Simulation summary

## Zn8Ir4Mg (space group I4/mmm)
r²SCAN results
d_NN(Ir–Zn): 2.54 Å
d_NN(Mg–Zn): 2.65 Å

## In8Ir4Sr (space group I4/mmm)
r²SCAN results
d_NN(Ir–In): 2.79 Å
d_NN(Sr–In): 3.19 Å

## Au4SrGe2 (space group C2/m)
r²SCAN results
d_NN(Au–Ge): 2.56 Å
d_NN(Sr–Au): 3.22 Å

## Cr2AlKO8 (space group P-3m1)
r²SCAN results
d_NN(Cr–O): 1.60 Å
d_NN(Al–O): 1.88 Å
d_NN(K–O): 2.87 Å

## SnLa2SrN (space group P4/mmm)
r²SCAN+rVV10 results
d_NN(La–N): 2.54 Å
d_NN(Sr–N): 2.60 Å
d_NN(Sr–Sn): 3.59 Å

## Fr3RbF4 (space group Cmmm)
r²SCAN results
d_NN(Rb–F): 2.91 Å
d_NN(Fr–F): 3.02 Å

## YbFrS2 (space group R-3m)
r²SCAN+rVV10 results
d_NN(Yb–S): 2.73 Å
d_NN(Fr–S): 3.52 Å

## ZnIrRu (space group I4mm)
r²SCAN results
d_NN(Ru–Ir): 2.59 Å
shortest Zn–Zn distance: 2.72 Å